Computed values

r²SCAN run on Zn₃CrSe₄ (space group P4̄3m), AFM, alternating (111) planes (remark: doubtful: it includes the strain energy of another functional's geometry) finished: energy relative to the ferromagnetic start = 7.30 meV per Cr atom
HSE run on SnPbMg₂Se₄ (space group P2/m), keeping the Mg₂PbSnS₄ lattice finished: calculated smallest direct gap = 0.527 eV